* ReSnSe$_4$ (space group C2/m): r2SCAN+rVV10 DOS within ~0.2 eV of E$_F$ 0.418 states/eV per atom, spin polarisation near the Fermi level 35.48 %, max. atomic spin moment m$_s$ 1.862 μB
* In4BiAs2 (space group P1): PET-OMat-S (machine-learned potential) Hill shear modulus 9.08 GPa, modulus of elasticity (Hill average) 24.72 GPa, ν$_H$ 0.361, isotropic aggregate V$_P$ 2.535 km/s, S-wave velocity of the polycrystalline material 1.182 km/s, elastic Debye temperature θ$_D$ 127.7 K